Calculated properties

At the r2SCAN+rVV10 level, the (100) orthorhombic Cr₃B₄ surface in Immm, No. 71 (7.3 Å thin film) (remark: doubtful: it includes the strain energy of another functional's geometry) shows a surface energy per unit area of 4.07 J m⁻².

At the GGA-PBEsol level, the (110) tetragonal NiCuAl₂ surface in P4/mmm, No. 123 (4.1 Å thin film) shows a surface energy per unit area of 1.51 J m⁻².